With r2SCAN+rVV10, we obtain for Se₂S [C2] an electron effective mass m* of 0.39 mₑ.
Calculations on KCa2AtO6 [R3] with DFT-r2SCAN yield an electron effective mass m* of 1.10 mₑ.
With r2SCAN+U, we obtain for Sr₃Fe₂Ge₃O₁₂ [Ia-3d] an electron effective mass m* of 6.30 mₑ.
Calculations on Li₃Bi₂PuSe₆ [C2/m] with DFT-r2SCAN yield an electron effective mass m* of 13.00 mₑ.